Sr6N3BrF2 [P-3m1] by r²SCAN → volume 20.6 Å³/atom
Ti3NbS6 [R-3, No. 148] by r²SCAN → volume 18.1 Å³/atom
Ba3Ce2ThAs6 [C2/m, No. 12] by r2SCAN+rVV10 → volume 31.0 Å³/atom
La2Sc2CBi2 [I4/mmm, No. 139] by r2SCAN+rVV10 → volume 25.5 Å³/atom
Sc2Mn2Ge2C [I4/mmm, No. 139] by r²SCAN → volume 15.7 Å³/atom
La2MnCrO6 [P-1, No. 2] by r2SCAN+U → volume 12.0 Å³/atom
Ca2PbSe3 [Immm, No. 71] by r2SCAN+rVV10 → volume 27.0 Å³/atom
Fe2Pt4Cu3 [C2/m, No. 12] by r²SCAN → volume 13.5 Å³/atom
K2Y2HfSe6 [C2/m] by r2SCAN+rVV10 → volume 29.5 Å³/atom
Y2RuZn [P4/mmm, No. 123] by r²SCAN → volume 20.8 Å³/atom
VMo5Al2 [P-4m2, No. 115] by r²SCAN → volume 14.9 Å³/atom
CaPd3Ge2 [C2/m] by r²SCAN → volume 17.7 Å³/atom
BaSr2In6 [P6/mmm, No. 191] by r²SCAN → volume 33.7 Å³/atom
La3Zn2Al [P-3m1, No. 164] by r²SCAN → volume 26.9 Å³/atom
YPt2Ge2 [P4/nmm] by r²SCAN → volume 18.4 Å³/atom
LaB [Cmcm, No. 63] by r2SCAN+rVV10 → volume 22.1 Å³/atom